Computed values

1. InGaZnO4 (amorphous, low density, 4.75 g/cm³), Zn atom (bonded to 4 O at 1.91 to 2.11 Å), defect-free, melt-quenched sample 2: r²SCAN (remark: such values missed their lab check; a learned potential made the glass) ⁶⁷Zn quadrupole coupling C_Q (eQV_zz/h) 35.0 MHz, electric field gradient asymmetry parameter 0.72